{"formula": "InRb2CsI4", "sg": "P2/m, #10", "xc": "HSE", "calculated direct band gap [eV]": 3.75, "calculated E_gap with SO coupling [eV]": 3.60, "calculated min. direct gap (incl. SOC) [eV]": 3.64}
{"formula": "InNiTlF6", "sg": "P312, #149", "xc": "r²SCAN+U", "formation energy [eV atom⁻¹]": -2.4}
{"formula": "AlBa4Ge3", "sg": "Pmm2, #25", "xc": "r²SCAN", "shear modulus of elasticity [GPa]": 19.4, "modulus of elasticity in tension [GPa]": 48.0, "lateral contraction ratio ν": 0.24, "mass density [g/cm3]": 4.82, "modulus of hydrostatic compression [GPa]": 29.9, "universal anisotropy factor A_U": 0.81}
{"formula": "AuIr4Ta5", "sg": "P4/mmm, #123", "xc": "r²SCAN", "Fermi-level DOS projected onto Ta 5d orbitals (per eV per Ta atom)": 0.92, "Fermi-level DOS projected onto Ir 5d orbitals (per eV per Ir atom)": 0.37, "Fermi-level DOS projected onto Au 5d orbitals (per eV per Au atom)": 0.15}